Compound; Space group; System; Theory; Remark; Result
tetragonal Ni₃Mn; I4/mmm, No. 139; neutral antisite Mn on the Ni sublattice (MnNi) (site 2 of 2), supercell size: 32 atoms; MS1; not the ground state; largest single-site spin moment (m_max) 3.554 μB
cubic CrRb₂CsF₆; Fm3̄m, No. 225; -; PBEsol+SOC; -; "largest single-site spin moment (m_max) 2.794 μB; maximum absolute local orbital moment 0.037 μB"